First-principles data

When Ba2Ni3Ir5 (space group R-3m) is calculated with r²SCAN, the calculated density is 13.41 g cm⁻³, the energy relative to the most stable decomposition products is 161 meV atom⁻¹, the atomization energy per atom is 5.43 eV atom⁻¹ and the N(E_F) is 0.91 per eV per atom.